Task: estimate the DFT (PBEsol) result for Tl2HgSnTe4 in I-42m, No. 121.
Answer: formation energy -0.2 eV/atom

Q: What does PBEsol+DMFT give for a neutral iron vacancy in FeCo5Ga2 in I4/mmm, No. 139 (32 atoms per supercell)?
A: The largest lasting moment of a d shell in the paramagnet is 2.530 μB and the largest instantaneous moment of a d shell is 2.757 μB.